[optB86b-vdW] TiAl2 (space group Cmmm): computed E_gap = 0.00 eV
[HISS] Co3Zn2B2 (space group Cmmm), at the lattice parameters of Co3Al2B2: computed E_gap = 0.00 eV